DFT results

Crystal; System; Method; Remark; Result
amorphous SiO₂ with 4.1×10¹⁴ OH/cm²; reaction O-H* + ZrCl4 → O-ZrCl3* + HCl, 1.45 nm² cell, gas at 10 Pa; transition-state theory on ωB97M-V//r2SCAN+rVV10; "not checked against measurements; one patch of a glass that a learned potential made; the slab has a lower form"; "Arrhenius-form activation energy for release of the gaseous product from the surface at 250 °C 0.40 eV; log10 of the desorption rate constant of the gaseous product in s⁻¹ at 250 °C 11.7"
H/Si(100)-(2×1) at one H per dimer atom; reaction Si-H* + HfCp(OMe)3 → Si-OMe* + HfH(C5H5)(OMe)2 (HfCp(OMe)3 = (cyclopentadienyl)trimethoxohafnium), 1.18 nm² cell, gas at 10 Pa; transition-state theory on HSE06-D3(BJ)//r2SCAN+rVV10; not checked against measurements; "Arrhenius-form activation energy for release of the gaseous product from the surface at 250 °C 0.77 eV; log10 of the desorption rate constant of the gaseous product in s⁻¹ at 250 °C 11.8"
amorphous HfO₂ with 6.7×10¹⁴ OH/cm²; reaction O-H* + Ta(NMe2)5 → O-Ta(NMe2)4* + HNMe2 (Ta(NMe2)5 = pentakis(dimethylamido)tantalum), 1.19 nm² cell, gas at 10 Pa; transition-state theory on optB88-vdW//r2SCAN+rVV10; "not checked against measurements; a lower, reacted state exists; an upper limit; one patch of a glass that a learned potential made"; "Arrhenius-form activation energy for release of the gaseous product from the surface at 250 °C 0.65 eV; log10 of the desorption rate constant of the gaseous product in s⁻¹ at 250 °C 12.3"
amorphous Al2O3 with 7.2 OH per nm²; "reaction [C6H5S]* + MoO2Cl2 → Cl* + [C6H5S]MoO2Cl at a full inhibitor layer of benzenethiol (bound by PhSH + OH* → C6H5S* + H2O; 2.7 per nm²), less one molecule per cell,, 1.11 nm² cell, gas at 10 Pa"; transition-state theory on ωB97M-V//r2SCAN+rVV10; "not checked against measurements; one patch of a glass that a learned potential made; the slab has a lower form; with estimated vibrations"; "Arrhenius-form activation energy for release of the gaseous product from the surface at 400 °C 0.75 eV; log10 of the desorption rate constant of the gaseous product in s⁻¹ at 400 °C 12.7"
Cu2O(100) with 5.6 bridging OH per nm² (a model of copper's native oxide); "reaction Ru(EtCp)2 → C14H17Ru* + H* (by C-H scission, and then H2O leaves to the gas; Ru(EtCp)2 = bis(ethylcyclopentadienyl)ruthenium) at a full inhibitor layer of aniline (bound by aniline + OH* → C6H6N* + H2O; 4.2 per nm²), less one molecule per cell,, 1.43 nm² cell, gas at 10 Pa"; transition-state theory on HSE06-D3(BJ)//r2SCAN+rVV10; "not checked against measurements; with estimated vibrations"; "Arrhenius-form activation energy for release of the gaseous product from the surface at 250 °C 1.06 eV; log10 of the desorption rate constant of the gaseous product in s⁻¹ at 250 °C 6.2"
bare Cu(111); "reaction C2H3O2* + H2 → AcOH + H* at a full inhibitor layer of acetic acid (bound by AcOH → C2H3O2* + ½ H2; 6.7 per nm²), 1.48 nm² cell, gas at 10 Pa"; transition-state theory on r2SCAN+rVV10; "this method missed its lab check on layers' densities and losses; other bonds change too"; "Arrhenius-form activation energy for release of the gaseous product from the surface at 250 °C 0.63 eV; base-10 logarithm of the Arrhenius A factor for release of the gaseous product from the surface, in s⁻¹, at 250 °C 17.5; log10 of the desorption rate constant of the gaseous product in s⁻¹ at 250 °C 11.4"
a-Si₂N₂O with NH₂, OH and NH surface densities of 1.7, 3.4 and 3.4 nm⁻²; reaction O-H* + BCl3 → O-BCl2* + HCl, 1.18 nm² cell, gas at 10 Pa; transition-state theory on ωB97M-V//r2SCAN+rVV10; "not checked against measurements; its edge-sharing tetrahedra may be unusually reactive; one patch of a glass that a learned potential made; the adsorbed by-product has given its proton to another atom; the slab has a lower form"; "Arrhenius-form activation energy for release of the gaseous product from the surface at 250 °C 0.51 eV; log10 of the desorption rate constant of the gaseous product in s⁻¹ at 250 °C 11.0"
a-Si₃N₄ with 4.3 NH₂/nm² and 4.3 NH/nm²; reaction AlH3(NMe3) → AlH3* + NMe3 (AlH3(NMe3) = trihydrido(trimethylamine)aluminium), 1.16 nm² cell, gas at 10 Pa; transition-state theory on ωB97M-V//r2SCAN+rVV10; "not checked against measurements; its edge-sharing tetrahedra may be unusually reactive; one patch of a glass that a learned potential made; the slab has a lower form"; "Arrhenius-form activation energy for release of the gaseous product from the surface at 250 °C 0.52 eV; log10 of the desorption rate constant of the gaseous product in s⁻¹ at 250 °C 10.8"